First-principles data

r2SCAN+rVV10 run on calcium magnesium selenide (Ca5MgSe6) (#12) finished: calculated energy band gap = 2.57 eV
DFT-HSE06 run on C14H10CdN6S2 (#2) finished: calculated energy band gap = 2.81 eV
DFT-r2SCAN run on intermetallic Ag2Ga4Al (#166) finished: calculated energy band gap = 0.00 eV
DFT-HSE06 run on strontium titanium tantalum oxide (Sr4Ti3TaO12) (#229) finished: calculated energy band gap = 0.00 eV